DFT results

DLPNO-CCSD(T)/CBS//B3LYP-D4 plus ωB97M-V/SMD solvation predicts that the wet chemical oxidation of the Si-Si bond in silicon (cluster model SiH(SiH₃)F-SiH₃) by aqueous HO₂⁻ (3 additional explicit water molecules, 1 M etchant, stepwise oxidation) (remark: this method missed its lab check) has a Gibbs energy of the fourth transition state relative to the separated reactants (Si-O forms, Si-Si breaks, O-O breaks and H transfer, 25 °C) of -9.7 kJ/mol and a ΔG_PC relative to isolated reactants (T = 25 °C) of -557.0 kJ/mol. RPBE ΔSCF on r2SCAN+rVV10 geometries gives a surface O atom (bonded to Ir, and to P of the adsorbate; 0.9 Å above the adsorbate-free surface's top heavy atom) beside reacted PCl3 (split into Cl2P (on Ir and O) and Cl (on Ir)) on Ir(111)-(2×2) with 0.25 ML of O in fcc sites (adsorbed at an areal density of 0.98/nm²) (remark: its lab check passed, but had no case like this; other products may be lower) a BE(O 1s) relative to the Fermi edge with single-line experimental calibration of 530.33 eV. PBE0-D3(BJ)//ωB97X-D3(BJ) gives the dissociation of MoFCl into MoCl and F in the gas phase (remark: not checked against measurements) a bond dissociation energy at 0 K of 4.96 eV. ωB97M-V//ωB97X-D3(BJ) predicts that the gas-phase dissociation ScCl2(OEt) → ScCl(OEt) + Cl (remark: not checked against measurements) has a bond dissociation energy at 0 K of 5.23 eV. r²SCAN predicts that the Σ17 (410)[001] symmetric tilt grain boundary in fluorite NiSi2 (remark: not checked against measurements; a lower structure may exist) has a work of separation of the interface of 1.93 J/m². RPBE//r2SCAN+rVV10 gives the etch reaction AlF3(s) + 2 NH3(g) → AlF(NH2)2(g) + 2 HF(g) of solid AlF₃ in R-3c (remark: only r2SCAN+rVV10 has a lab check's verdict) an energy of the overall reaction per atom removed of 3.68 eV. ωB97M(2)//PBE0-D3(BJ) gives the gas-phase reaction TeH(SH) → Te + H2S (remark: not checked against measurements; the products need a change of spin) a one-step activation enthalpy at 298 K of 139.5 kJ/mol. r2SCAN+rVV10 predicts that an unsupported c-ZrO₂(111) film (P-43m, 5 cation layers) (at -3% biaxial strain, bare, held to its symmetry) (remark: not checked against measurements; keeps its phase only while its symmetry is held) has a mean bond length of oxygen with 3 cation neighbours on the negatively polarised face of 2.19 Å, a mean QTAIM charge of O coordinated by 3 cations at the negative-polarization surface of -1.34 e, a mean bond length of oxygen with 4 cation neighbours on the negatively polarised face of 2.19 Å and a mean QTAIM charge of O coordinated by 4 cations at the negative-polarization surface of -1.35 e.